Simulation summary

The (0001) surface of Ge3N4 (P31c) was studied in DFT-r2SCAN, where its specific surface energy equals 2.1 J/m².